Simulation summary

compound & space group & system & functional & remark & result \\
\hline
o-HfO2 & Pca21 & pair made of an aluminum dopant on a hafnium site and a tantalum dopant on a hafnium site, charge -1, spin 1/2, about C1 symmetry, nucleus: Hf with 7 O at 2.08 to 2.26 Å, 3.36 Å from the atom with the most spin & PBEsol on HSE06 geometries & the electron may be partly the host's own & net spin on the atom (in its Voronoi cell) 0.013 electrons \\
α-cristobalite SiO2(101) with 4.9 single silanols per nm² & - & band of the rock of CH3 bonded to Si (mixed with the antisymmetric Si-C stretch of CH3 bonded to Si; the 3rd highest in wavenumber of 3 such; one mode per cell) at the reacting site after the step O-H* + SiMe3(OEt) → O-SiMe2(OEt)* + CH4, 1.6 nm² cell & r2SCAN+rVV10 & not checked against measurements; the product may have lower forms & infrared intensity (per cell, field normal to the surface) 0.0 km/mol \\
amorphous gallium zinc oxide with an atomic Ga:Zn ratio of 1:5 & - & O atom (bonded to 4 Zn; 3.30 Å from the defect) at an O vacancy (charge 0; the missing O was bonded to 1 Ga and 2 Zn; nearest metals Zn at 1.6 Å, Zn at 1.6 Å, Ga at 2.4 Å, Zn at 2.7 Å and Zn at 2.8 Å) & LAK on r2SCAN geometries & such values missed their lab check; a learned potential made the glass & quadrupole coupling C_Q of ¹⁷O 2.22 MHz \\
C on O's site with added H near the interface of amorphous Al2O3 on amorphous In3GaZn2O8 & - & 0.3 Å into the amorphous Al2O3 from interface 1 & hybrid DFT (HSE06) & one site in one model & net spin moment (charge state -1) 0.00 μB \\